[GGA-PBEsol] 2H-silicon carbide: calculated band gap = 2.12 eV; vs measured: band gap = 3.3 eV (2H, 298 K, indirect, approximate)
[B3LYP] tin molybdenum tungsten oxide Sn2MoWO10 [Pm]: calculated band gap = 2.97 eV
[DFT-LDA] (110)-oriented intermetallic FeCu3 surface [P4/mmm], thickness t = 5.4 Å: density of states within about 0.2 eV of the Fermi level = 0.758 states/eV per atom, spin polarisation near the Fermi level = -61.66 %, largest spin moment on one atom = 2.758 μB
[GGA-PBE] zinc mercury indium sulfide ZnHgIn4S8 [F-43m]: volume = 23.2 Å³/atom
[r2SCAN+rVV10] VNb2CN2 [I4/mmm]: density of states within about 0.4 eV of the Fermi level = 0.506 states/eV per atom
[GGA-PBEsol] (11-20)-oriented Bh-ordered PtCo surface, thickness t = 9.4 Å: net magnetic moment = 1.13 μB/atom
[DFT-LDA] GaAgSeS [P-4], Hg_Ga (next to 4 S), 1 of 8 replaced (remark: doubtful: it includes the strain energy of another functional's geometry): substitution energy = 2.01 eV
[PBE+D3(BJ)] LaOBiS2 [P4/nmm], sheet, 1 layer: ionization energy = 5.15 eV